First-principles data

## Mo diffusion along the Σ13 (31-40)[0001] symmetric tilt grain boundary in hcp Ru
GGA-PBEsol results
remark: the same calculation in r2SCAN missed its lab check
segregation energy relative to the most stable site in bulk Ru (negative = favourable): -0.44 eV